Simulation summary

bixbyite In2O3 (space group Ia-3, No. 206), substitutional Ti on the In site complexed with the O self-interstitial (Ti_In–O_i), charge +2, spin 1/2, on the In site with 6 O at a mean 2.19 Å, about C1 symmetry, nucleus: In with 6 O at 2.10 to 2.31 Å, 4.52 Å from the atom with the most spin | PBEsol on HSE06 geometries (remark: the isotropic part lacks core polarization) | Fermi contact hyperfine parameter a of ¹¹⁵In -14.2 MHz | anisotropic ¹¹⁵In hyperfine interaction constant b (A∥ = a + 2b) -0.06 MHz